Relaxed structures from a DFT study of interstitial O near the interface of orthorhombic HfO2(100) on amorphous SiO2

They can include metastable forms and reference structures, such as a clean host or a free molecule. Learned potentials proposed many of the starting structures, and made any amorphous part.

A periodic cell (Hf50O175Si37), relaxed in r2SCAN:
262
Lattice="11.2608 0 0 0.0512 11.2991 0 0 0 25.829" pbc="T T T"
O 9.639 7.979 0.003
O 11.154 10.229 0.021
O 6.703 1.078 0.134
O 2.868 6.018 0.156
O 4.929 7.645 0.209
O 9.268 1.905 0.294
O 0.337 6.766 0.319
O 7.232 8.845 0.269
O 4.847 4.136 0.418
O 2.441 10.917 0.382
Hf 2.404 1.84 0.943
Hf 9.075 4.114 0.945
Hf 1.087 4.96 0.953
Hf 3.542 9.295 1.081
Hf 11.251 8.582 1.176
Hf 5.874 2.788 1.349
Hf 4.616 5.875 1.275
Hf 6.805 10.692 1.251
Hf 10.425 0.613 1.431
Hf 8.195 7.378 1.399
O 8.756 10.699 1.741
O 4.222 1.587 1.782
O 10.868 3.679 1.835
O 6.556 6.17 1.858
O 1.853 8.412 1.88
O 0.953 1.086 2.449
O 7.675 3.313 2.408
O 2.021 3.387 2.432
O 5.327 10.046 2.402
O 9.899 7.897 2.545
O 3.222 5.558 2.65
O 8.864 5.582 2.564
O 4.158 7.873 2.634
O 6.463 1.012 2.713
O 11.003 10.188 2.659
O 0.728 6.095 2.935
O 5.295 3.973 3.035
O 7.486 8.607 3
O 3.025 10.661 3.02
O 9.77 1.61 3.113
Hf 4.601 0.503 3.601
Hf 0.271 2.833 3.606
Hf 7.036 5.086 3.631
Hf 2.425 7.291 3.599
Hf 9.246 9.655 3.702
Hf 7.918 1.803 4.004
Hf 3.421 4.047 4.003
Hf 10.274 6.274 4.002
Hf 5.636 8.552 3.959
Hf 1.265 10.837 3.971
O 3.483 1.944 4.461
O 10.304 4.208 4.506
O 5.801 6.486 4.463
O 1.25 8.743 4.479
O 8.051 11.039 4.507
O 0.507 1.282 5.025
O 7.269 3.547 5.039
O 9.532 8.067 5.037
O 5.045 10.314 5.031
O 2.745 5.799 5.097
O 1.676 3.527 5.208
O 8.442 5.785 5.184
O 3.921 8.05 5.23
O 10.675 10.338 5.224
O 6.15 1.288 5.3
O 9.116 2.001 5.742
O 4.638 4.23 5.72
O 0.185 6.505 5.708
O 6.902 8.773 5.693
O 2.446 11.025 5.725
Hf 0.098 8.596 6.227
Hf 2.302 1.782 6.274
Hf 9.089 4.057 6.268
Hf 4.547 6.322 6.254
Hf 6.833 10.847 6.267
Hf 10.323 0.619 6.597
Hf 5.819 2.863 6.637
Hf 1.372 5.111 6.64
Hf 8.075 7.368 6.561
Hf 3.649 9.634 6.616
O 10.921 3.975 7.14
O 6.39 6.151 7.068
O 1.929 8.488 7.112
O 8.652 10.704 7.114
O 4.123 1.695 7.191
O 0.828 1.128 7.594
O 9.889 7.903 7.607
O 7.588 3.466 7.677
O 3.159 5.623 7.673
O 5.426 10.194 7.684
O 8.763 5.647 7.801
O 4.281 7.929 7.831
O 11.039 10.158 7.761
O 6.537 1.16 7.949
O 2.003 3.357 7.903
O 9.727 1.87 8.336
O 0.773 6.209 8.342
O 7.49 8.341 8.34
O 5.245 3.905 8.431
O 3.076 10.751 8.373
Hf 9.233 9.563 8.786
Hf 0.189 2.876 8.91
Hf 6.915 5.234 8.876
Hf 2.51 7.375 8.859
Hf 4.765 0.606 8.961
Hf 1.22 10.755 9.135
Hf 10.175 6.362 9.165
Hf 7.88 2.087 9.276
Hf 3.425 3.995 9.334
Hf 5.67 8.652 9.305
O 1.206 8.691 9.632
O 8.657 0.2 9.668
O 5.629 6.536 9.665
O 10.266 4.324 9.802
O 7.705 10.464 9.893
O 3.53 1.912 9.975
O 0.555 1.193 10.102
O 2.715 5.776 10.235
O 9.536 8.09 10.225
O 10.691 10.261 10.332
O 5.004 10.411 10.334
O 7.23 3.742 10.408
O 8.364 5.938 10.373
O 3.833 8.124 10.495
O 6.251 1.382 10.589
O 1.589 3.495 10.594
O 11.255 6.513 11.007
O 9.118 2.241 11.124
O 4.609 4.239 11.061
O 6.733 8.734 11.081
O 2.218 10.804 11.1
Hf 4.443 6.353 11.425
Hf 0.114 8.602 11.421
Hf 2.159 1.535 11.484
Hf 9.013 4.261 11.484
Hf 10.028 0.436 11.586
Hf 6.595 10.841 11.74
Hf 1.239 5.235 11.829
Hf 8.177 7.498 11.837
Hf 5.899 3.017 12.099
O 6.343 6.241 12.177
Hf 3.339 9.459 12.246
O 1.815 8.199 12.277
O 8.433 11.042 12.361
O 10.821 3.982 12.491
O 0.308 1.484 12.612
O 3.004 5.781 12.807
O 3.435 0.998 12.943
O 9.844 8.163 12.859
O 10.938 10.308 12.902
O 8.749 5.772 12.979
O 6.029 1.218 13.109
O 4.601 7.688 13.139
O 1.907 3.295 13.235
O 7.465 3.747 13.222
O 5.114 10.313 13.165
Si 0.297 2.881 13.4
O 4.554 3.398 13.589
Si 6.068 7.145 13.574
O 7.269 8.18 13.576
Si 4.722 0.497 13.8
O 0.795 5.84 13.75
Si 10.295 9.272 13.982
Si 7.795 5.104 14.14
O 2.686 9.862 14.117
Si 2.274 6.12 14.294
Si 3.166 3.515 14.365
O 6.45 5.933 14.632
O 0.301 8.707 14.798
O 11.006 2.714 14.858
Si 1.877 8.923 15.13
O 9.165 9.621 15.089
O 2.896 4.893 15.156
O 2.543 7.44 15.155
O 4.714 0.685 15.421
O 2.817 2.359 15.454
O 8.703 4.953 15.464
O 0.373 0.31 15.943
Si 11.025 1.779 16.175
Si 4.048 1.851 16.367
O 9.477 7.356 16.394
O 4.995 3.178 16.524
O 9.469 1.586 16.569
Si 9.181 8.947 16.581
Si 9.392 5.772 16.692
O 1.81 9.528 16.654
O 10.794 5.033 17.042
Si 0.576 10.466 17.11
O 0.55 2.632 17.302
O 7.448 3.103 17.263
O 7.759 9.153 17.387
O 10.424 9.67 17.357
Si 5.995 3.609 17.721
Si 8.644 2.195 17.814
O 3.627 1.421 17.877
Si 11.048 3.818 18.1
O 6.059 5.181 18.13
O 8.602 5.582 18.074
O 0.915 11.289 18.467
O 7.998 0.977 18.643
O 9.682 3.116 18.666
Si 7.056 8.918 18.858
O 5.535 2.772 19.025
Si 7.313 5.82 18.978
O 5.442 9.063 19.147
Si 4.231 1.871 19.333
O 0.678 4.314 19.325
O 7.296 7.39 19.276
O 1.267 6.899 19.665
Si 8.412 0.106 19.934
O 7.779 9.949 19.874
Si 0.33 10.943 19.933
O 10.043 11.287 20.003
O 4.709 0.558 20.12
O 0.523 9.362 20.068
O 3.278 2.676 20.388
O 7.461 5.069 20.395
Si 1.159 5.434 20.352
O 3.068 8.738 20.389
Si 1.536 8.232 20.553
Si 4.678 8.79 20.574
O 2.627 5.117 20.918
O 0.995 0.474 21.102
O 7.964 0.909 21.236
O 5.076 4.375 21.182
O 5.18 7.435 21.312
Si 3.566 3.924 21.419
O 0.17 5.515 21.637
Si 4.688 0.187 21.7
Si 6.579 4.633 21.673
O 5.073 9.918 21.676
O 1.071 7.93 22.081
O 7.219 3.279 22.252
O 3.261 0.435 22.352
Si 7.231 1.683 22.409
Si 1.691 0.679 22.53
O 5.738 1.083 22.54
O 6.494 5.784 22.813
Si 0.445 6.61 22.807
Si 5.453 7.029 22.861
O 3.388 3.691 23.02
O 1.403 2.157 23.128
O 4.072 6.694 23.617
O 1.226 10.899 23.637
O 10.346 6.76 23.657
O 6.16 8.229 23.717
O 8.093 1.41 23.758
O 1.604 6.194 23.839
Si 2.524 2.858 24.114
Si 2.809 6.952 24.634
O 3.321 1.738 24.943
O 2.637 8.481 25.135
Si 10.14 6.43 25.246
Si 5.862 8.682 25.221
Si 1.141 11.071 25.225
Si 7.902 1.923 25.251
O 1.881 3.578 25.478
O 10.637 4.78 25.499
O 7.409 3.423 25.607
O 5.19 10.106 25.611
O 0.586 1.24 25.753
O 8.595 5.884 25.792

A periodic cell (Hf50O175Si37), relaxed in r2SCAN:
262
Lattice="11.2608 0 0 0.0512 11.2991 0 0 0 25.829" pbc="T T T"
O 9.63 7.967 0
O 11.151 10.219 0.015
O 6.691 1.072 0.128
O 2.859 6.011 0.165
O 4.923 7.634 0.213
O 9.258 1.899 0.3
O 0.327 6.753 0.324
O 7.224 8.834 0.269
O 4.835 4.127 0.429
O 2.436 10.91 0.383
Hf 2.398 1.832 0.942
Hf 9.063 4.105 0.951
Hf 1.078 4.947 0.952
Hf 3.534 9.286 1.085
Hf 11.241 8.572 1.172
Hf 6.796 10.686 1.242
Hf 4.607 5.867 1.283
Hf 10.419 0.602 1.425
Hf 5.869 2.781 1.354
Hf 8.185 7.365 1.398
O 8.747 10.686 1.732
O 4.216 1.576 1.78
O 10.857 3.671 1.838
O 6.548 6.156 1.864
O 1.841 8.408 1.886
O 0.947 1.073 2.441
O 7.669 3.304 2.418
O 2.01 3.381 2.433
O 5.325 10.037 2.401
O 9.889 7.884 2.542
O 8.853 5.572 2.57
O 4.144 7.864 2.636
O 6.462 1.007 2.707
O 3.22 5.546 2.664
O 10.989 10.176 2.652
O 0.717 6.082 2.946
O 5.289 3.954 3.048
O 7.475 8.589 2.998
O 3.025 10.646 3.011
O 9.764 1.597 3.114
Hf 4.603 0.5 3.597
Hf 0.258 2.828 3.603
Hf 7.026 5.077 3.642
Hf 2.411 7.277 3.605
Hf 9.225 9.637 3.689
Hf 1.269 10.805 3.948
Hf 7.916 1.791 4.01
Hf 3.414 4.037 4.017
Hf 10.257 6.262 4.01
Hf 5.623 8.538 3.957
O 3.463 1.93 4.454
O 10.291 4.196 4.519
O 5.788 6.473 4.468
O 1.236 8.722 4.487
O 8.039 11.028 4.496
O 0.5 1.255 5.001
O 9.515 8.061 5.039
O 5.021 10.299 5.018
O 7.268 3.535 5.055
O 2.722 5.787 5.111
O 1.658 3.512 5.218
O 8.425 5.785 5.196
O 3.914 8.03 5.234
O 10.669 10.314 5.204
O 6.135 1.276 5.286
O 4.634 4.226 5.726
O 0.148 6.484 5.73
O 6.889 8.767 5.685
O 2.419 11.011 5.719
O 9.127 1.988 5.758
Hf 2.289 1.765 6.266
Hf 9.056 4.056 6.287
Hf 4.548 6.307 6.271
Hf 0.062 8.575 6.253
Hf 6.796 10.832 6.259
Hf 10.355 0.572 6.513
Hf 5.826 2.848 6.649
Hf 1.354 5.108 6.644
Hf 8.069 7.382 6.586
Hf 3.615 9.608 6.604
O 6.392 6.161 7.095
O 1.907 8.455 7.103
O 8.637 10.753 7.073
O 4.091 1.693 7.172
O 10.891 3.925 7.179
O 0.791 1.149 7.597
O 9.843 7.927 7.627
O 7.592 3.393 7.709
O 3.142 5.631 7.68
O 11.019 10.148 7.747
O 5.369 10.186 7.659
O 8.751 5.638 7.814
O 4.26 7.925 7.841
O 6.451 1.142 7.918
O 2.023 3.381 7.904
O 9.744 1.946 8.338
O 7.471 8.467 8.324
O 5.239 3.909 8.417
O 0.751 6.2 8.353
O 3.016 10.748 8.358
Hf 9.123 9.735 8.836
Hf 4.684 0.581 8.946
Hf 6.929 5.164 8.893
Hf 2.489 7.386 8.867
Hf 0.301 2.962 8.968
Hf 1.168 10.793 9.132
O 9.554 0.76 9.171
Hf 10.146 6.411 9.173
Hf 3.449 4.026 9.342
Hf 5.666 8.657 9.3
Hf 7.756 1.802 9.397
O 1.192 8.73 9.626
O 5.657 6.529 9.666
O 10.304 4.333 9.843
O 7.709 10.915 9.79
O 3.478 1.929 9.929
O 0.595 1.256 10.118
O 2.715 5.798 10.241
O 9.505 8.145 10.21
O 4.976 10.389 10.313
O 7.244 3.674 10.407
O 8.368 5.924 10.371
O 10.634 10.296 10.351
O 3.839 8.121 10.498
O 6.079 1.433 10.61
O 1.614 3.54 10.607
O 11.243 6.558 11.005
O 6.82 8.787 11.027
O 4.615 4.247 11.063
O 2.206 10.83 11.107
O 9.028 2.183 11.223
Hf 4.455 6.36 11.425
Hf 0.115 8.631 11.418
Hf 2.196 1.556 11.498
Hf 9 4.232 11.477
Hf 10.075 0.467 11.635
Hf 6.677 10.838 11.645
Hf 1.226 5.28 11.836
Hf 8.202 7.509 11.829
Hf 5.901 3.027 12.134
O 6.361 6.267 12.167
Hf 3.361 9.477 12.22
O 1.821 8.216 12.259
O 8.488 10.997 12.365
O 10.83 3.98 12.489
O 0.346 1.495 12.641
O 3.007 5.795 12.81
O 3.519 1.039 12.909
O 9.866 8.173 12.864
O 10.979 10.316 12.92
O 8.772 5.772 12.961
O 6.118 1.226 13.117
O 4.617 7.702 13.13
O 5.149 10.324 13.098
O 1.926 3.311 13.243
O 7.471 3.769 13.237
Si 0.318 2.903 13.415
O 4.572 3.433 13.613
Si 6.088 7.171 13.563
O 7.287 8.207 13.551
Si 4.801 0.496 13.764
O 0.801 5.857 13.76
Si 10.32 9.277 13.99
Si 7.817 5.127 14.136
O 2.711 9.876 14.095
Si 2.286 6.131 14.297
Si 3.178 3.528 14.38
O 6.478 5.967 14.627
O 0.326 8.712 14.804
O 11.023 2.729 14.871
O 2.57 7.456 15.146
Si 1.906 8.939 15.116
O 9.189 9.623 15.098
O 2.893 4.903 15.17
O 4.75 0.682 15.389
O 2.839 2.354 15.451
O 8.724 4.973 15.461
O 0.392 0.317 15.945
Si 11.04 1.783 16.181
Si 4.081 1.836 16.346
O 9.505 7.362 16.408
O 5.017 3.173 16.512
O 9.484 1.583 16.574
Si 9.207 8.953 16.591
O 1.848 9.545 16.641
Si 9.41 5.778 16.699
O 10.807 5.031 17.05
Si 0.608 10.47 17.107
O 0.563 2.629 17.313
O 7.466 3.11 17.256
O 7.785 9.157 17.398
O 10.457 9.672 17.36
Si 6.009 3.61 17.711
Si 8.653 2.195 17.814
O 3.663 1.402 17.857
Si 11.056 3.815 18.107
O 6.07 5.183 18.122
O 8.613 5.585 18.076
O 0.951 11.279 18.471
O 7.994 0.983 18.642
O 9.689 3.113 18.671
Si 7.068 8.92 18.863
O 5.548 2.773 19.015
Si 7.321 5.821 18.976
O 5.451 9.06 19.148
Si 4.248 1.865 19.317
O 0.684 4.308 19.335
O 7.304 7.39 19.28
O 1.269 6.894 19.67
Si 8.42 0.11 19.928
O 7.783 9.954 19.881
Si 0.339 10.938 19.927
O 10.053 11.291 19.968
O 4.725 0.557 20.113
O 0.518 9.357 20.078
O 3.287 2.671 20.366
O 7.463 5.068 20.393
Si 1.164 5.429 20.358
O 3.067 8.737 20.383
Si 1.536 8.228 20.557
Si 4.678 8.787 20.572
O 2.632 5.111 20.921
O 0.99 0.468 21.105
O 7.991 0.913 21.238
O 5.08 4.364 21.178
O 5.172 7.43 21.313
Si 3.57 3.911 21.41
O 0.173 5.509 21.641
Si 4.694 0.187 21.693
Si 6.581 4.628 21.669
O 5.068 9.915 21.674
O 1.078 7.921 22.087
O 3.266 0.447 22.34
O 7.225 3.276 22.25
Si 7.243 1.681 22.406
Si 1.694 0.674 22.528
O 5.752 1.075 22.532
O 6.489 5.778 22.81
Si 0.446 6.603 22.811
Si 5.445 7.02 22.86
O 3.39 3.673 23.011
O 1.398 2.15 23.129
O 4.067 6.683 23.622
O 1.238 10.89 23.635
O 10.344 6.75 23.659
O 6.152 8.221 23.717
O 8.096 1.41 23.76
O 1.599 6.183 23.846
Si 2.522 2.85 24.11
Si 2.805 6.942 24.64
O 3.315 1.73 24.942
O 2.629 8.471 25.14
Si 10.133 6.418 25.246
Si 5.853 8.671 25.221
Si 1.139 11.063 25.222
Si 7.894 1.919 25.252
O 1.876 3.571 25.474
O 10.627 4.767 25.502
O 7.399 3.417 25.614
O 5.181 10.096 25.61
O 0.579 1.231 25.747
O 8.587 5.873 25.794

A periodic cell (Hf50O175Si37, charge +1, net moment 1 μB), relaxed in r2SCAN:
262
Lattice="11.2608 0 0 0.0512 11.2991 0 0 0 25.829" pbc="T T T"
O 9.634 7.98 0.004
O 11.153 10.232 0.021
O 6.7 1.079 0.138
O 2.863 6.018 0.161
O 4.925 7.648 0.21
O 9.264 1.906 0.306
O 0.328 6.763 0.324
O 7.228 8.842 0.274
O 4.84 4.129 0.428
O 2.44 10.916 0.385
Hf 2.408 1.837 0.937
Hf 9.073 4.112 0.943
Hf 1.082 4.955 0.938
Hf 3.537 9.286 1.067
Hf 11.248 8.582 1.17
Hf 6.802 10.691 1.248
Hf 4.615 5.875 1.267
Hf 10.427 0.61 1.427
Hf 5.877 2.784 1.351
Hf 8.193 7.377 1.399
O 8.754 10.694 1.749
O 4.222 1.584 1.79
O 10.867 3.681 1.839
O 6.553 6.167 1.862
O 1.849 8.414 1.885
O 7.677 3.313 2.415
O 2.024 3.387 2.436
O 5.332 10.05 2.413
O 0.953 1.086 2.453
O 9.899 7.898 2.546
O 8.863 5.582 2.57
O 4.157 7.88 2.639
O 6.467 1.013 2.719
O 3.235 5.561 2.656
O 11.005 10.187 2.664
O 0.732 6.095 2.941
O 5.299 3.961 3.049
O 7.486 8.6 3.013
O 3.025 10.664 3.034
O 9.772 1.606 3.12
Hf 4.602 0.503 3.598
Hf 0.273 2.831 3.6
Hf 7.034 5.083 3.627
Hf 2.423 7.291 3.591
Hf 9.242 9.656 3.695
Hf 7.921 1.803 4.001
Hf 3.422 4.045 3.997
Hf 10.275 6.274 3.994
Hf 5.633 8.553 3.959
Hf 1.266 10.837 3.97
O 3.486 1.94 4.478
O 10.308 4.208 4.513
O 5.801 6.487 4.47
O 1.255 8.743 4.491
O 8.05 11.038 4.518
O 0.51 1.281 5.033
O 7.273 3.547 5.045
O 9.533 8.068 5.04
O 5.044 10.315 5.047
O 2.745 5.798 5.097
O 1.677 3.525 5.213
O 8.441 5.786 5.189
O 3.921 8.051 5.244
O 10.671 10.338 5.231
O 6.149 1.289 5.308
O 4.638 4.23 5.727
O 0.183 6.506 5.714
O 6.9 8.774 5.709
O 2.443 11.022 5.741
O 9.119 2.002 5.752
Hf 4.55 6.317 6.246
Hf 0.095 8.595 6.22
Hf 2.306 1.78 6.27
Hf 9.092 4.059 6.26
Hf 6.832 10.847 6.262
Hf 8.081 7.365 6.55
Hf 10.326 0.619 6.59
Hf 5.825 2.866 6.632
Hf 1.372 5.109 6.626
Hf 3.651 9.634 6.619
O 6.393 6.158 7.075
O 1.92 8.502 7.136
O 8.648 10.708 7.124
O 4.124 1.699 7.218
O 10.92 3.978 7.152
O 0.827 1.129 7.604
O 9.884 7.908 7.615
O 7.59 3.473 7.678
O 3.155 5.626 7.668
O 5.433 10.193 7.716
O 8.772 5.65 7.81
O 4.275 7.933 7.849
O 11.037 10.154 7.772
O 2.004 3.358 7.907
O 6.533 1.164 7.958
O 0.771 6.223 8.34
O 9.728 1.873 8.352
O 5.254 3.921 8.433
O 7.493 8.339 8.355
O 3.084 10.759 8.382
Hf 2.496 7.367 8.846
Hf 9.223 9.571 8.777
Hf 0.189 2.884 8.906
Hf 6.921 5.24 8.867
Hf 4.761 0.61 8.963
Hf 1.222 10.776 9.119
Hf 10.182 6.373 9.168
Hf 7.879 2.09 9.267
Hf 3.433 3.998 9.319
Hf 5.686 8.646 9.294
O 8.64 0.199 9.675
O 5.636 6.554 9.67
O 1.239 8.706 9.694
O 10.308 4.353 9.838
O 7.693 10.459 9.913
O 3.547 1.92 9.992
O 0.552 1.203 10.113
O 2.726 5.771 10.224
O 9.55 8.101 10.238
O 10.683 10.28 10.33
O 7.235 3.744 10.405
O 8.377 5.941 10.375
O 4.946 10.41 10.412
O 3.816 8.124 10.514
O 6.261 1.372 10.599
O 1.599 3.485 10.591
O 0.069 6.577 11.015
O 9.118 2.244 11.125
O 4.62 4.244 11.062
O 6.715 8.745 11.095
O 2.227 10.835 11.061
Hf 4.455 6.338 11.427
Hf 0.072 8.659 11.416
Hf 2.158 1.554 11.483
Hf 9.007 4.263 11.493
Hf 10.035 0.462 11.588
Hf 1.224 5.205 11.806
Hf 8.159 7.491 11.834
Hf 6.629 10.852 11.761
Hf 5.91 3.017 12.083
Hf 3.502 9.555 12.061
O 6.353 6.228 12.177
O 1.877 8.347 12.36
O 8.455 11.049 12.386
O 10.817 3.968 12.493
O 0.306 1.474 12.629
O 2.973 5.802 12.771
O 9.818 8.171 12.842
O 3.435 0.929 12.935
O 10.937 10.29 12.904
O 8.754 5.771 12.979
O 6.048 1.218 13.114
O 4.612 7.679 13.127
O 1.906 3.273 13.231
O 7.469 3.745 13.215
O 5.126 10.309 13.201
Si 0.289 2.874 13.415
O 4.54 3.354 13.567
Si 6.07 7.133 13.579
O 7.269 8.17 13.577
O 0.786 5.828 13.733
Si 4.743 0.514 13.809
O 2.53 9.767 13.92
Si 10.255 9.265 13.982
Si 7.802 5.097 14.145
Si 2.266 6.093 14.273
Si 3.165 3.487 14.362
O 6.451 5.919 14.631
O 0.245 8.636 14.78
O 10.995 2.723 14.871
O 2.911 4.88 15.127
O 2.537 7.417 15.133
Si 1.814 8.857 15.075
O 9.148 9.628 15.099
O 4.705 0.683 15.425
O 2.808 2.341 15.454
O 8.712 4.946 15.462
O 0.359 0.322 15.935
Si 11.001 1.785 16.189
Si 4.041 1.852 16.381
O 9.471 7.353 16.386
O 4.978 3.186 16.518
O 1.842 9.566 16.539
O 9.447 1.583 16.579
Si 9.19 8.943 16.593
Si 9.389 5.77 16.698
O 10.791 5.032 17.051
Si 0.603 10.469 17.082
O 7.43 3.114 17.25
O 0.531 2.624 17.32
O 10.472 9.643 17.33
O 7.784 9.162 17.411
Si 5.98 3.624 17.718
Si 8.617 2.204 17.82
O 3.622 1.417 17.882
Si 11.032 3.817 18.115
O 6.048 5.196 18.126
O 8.589 5.585 18.071
O 0.989 11.236 18.452
O 7.957 0.999 18.656
O 9.658 3.124 18.668
Si 7.069 8.926 18.881
O 5.52 2.785 19.017
Si 7.304 5.826 18.982
O 5.453 9.069 19.155
Si 4.228 1.873 19.339
O 0.667 4.307 19.337
O 7.305 7.395 19.29
O 1.255 6.895 19.666
O 10.014 0.018 19.891
Si 8.428 0.121 19.925
O 7.795 9.961 19.89
Si 0.346 10.934 19.911
O 4.719 0.561 20.116
O 0.5 9.353 20.086
O 3.27 2.672 20.389
O 7.452 5.064 20.391
Si 1.154 5.431 20.357
O 3.059 8.737 20.369
Si 1.529 8.227 20.554
Si 4.669 8.787 20.572
O 2.626 5.118 20.914
O 0.99 0.464 21.095
O 5.074 4.363 21.187
O 8.037 0.912 21.253
O 5.166 7.43 21.311
Si 3.561 3.923 21.419
O 0.168 5.511 21.644
Si 4.695 0.186 21.696
Si 6.577 4.625 21.674
O 5.054 9.912 21.678
O 1.086 7.92 22.088
O 7.225 3.273 22.25
O 3.268 0.456 22.344
Si 7.258 1.677 22.405
Si 1.693 0.676 22.52
O 5.77 1.062 22.524
O 6.489 5.779 22.811
Si 0.444 6.606 22.81
Si 5.448 7.024 22.858
O 3.38 3.692 23.02
O 1.397 2.15 23.126
O 4.068 6.691 23.622
O 1.237 10.896 23.634
O 10.343 6.763 23.659
O 6.157 8.225 23.716
O 8.103 1.411 23.766
O 1.595 6.185 23.85
Si 2.518 2.853 24.107
Si 2.804 6.947 24.632
O 3.317 1.737 24.942
O 2.628 8.476 25.139
Si 10.134 6.431 25.244
Si 5.861 8.681 25.217
Si 1.143 11.072 25.22
Si 7.901 1.924 25.254
O 1.876 3.574 25.475
O 10.631 4.777 25.496
O 7.406 3.422 25.615
O 5.189 10.105 25.613
O 0.586 1.238 25.755
O 8.591 5.885 25.797
